Crystal & Space group & Case & Functional & Remark & Result \\
\hline
zinc-blende SiGe & - & (B_Si–V_Si) defect complex, an ordered alloy, net spin 2 μB at charge -1 and 1 μB at charge -2 & DD-r²SCAN & the spin is unsure; the pair isn't bound at some charges; such barriers missed their lab check, and real ones can be far lower & Marcus capture barrier (electron capture at charge -1) 0.08 eV \\
w-aluminum nitride & - & Y_Al, net spin 1 μB at charge +1 and 0 μB at charge 0 & HSE06 & from an extrapolated curve; such barriers missed their lab check, and real ones can be far lower & Marcus capture barrier (hole capture at charge 0) 0.13 eV \\
low quartz (silicon dioxide) & - & (Sn_Si–V_Si) defect complex, net spin 0 μB at charge -2 and 1 μB at charge -3 & HSE06 & the same atoms are lower as another defect; a lower electronic state was found; it has rearranged away from the named sites; one charge is never the lowest (negative U); an unsure charge correction; one vibration describes it poorly; from an extrapolated curve; such barriers missed their lab check, and real ones can be far lower & Marcus capture barrier (electron capture at charge -2) 0.83 eV \\
hexagonal lanthana & P-3m1, trigonal & C_O, net spin 0 μB at charge +4 and 1 μB at charge +3, in a metastable form at charge +3 & HISS & it has rearranged away from the named sites; one charge is never the lowest (negative U); such barriers missed their lab check, and real ones can be far lower & Marcus capture barrier (electron capture at charge +4) 0.05 eV \\